{"compound": "gaseous Ta(NtBu)F⁻", "system": "doublet, anion of: (tert-butylimido)fluorotantalum", "method": "ωB97X-D3(BJ)", "Ta-N distance [Å]": 1.806, "Ta-F distance [Å]": 1.981, "F-Ta-N angle [degrees]": 157}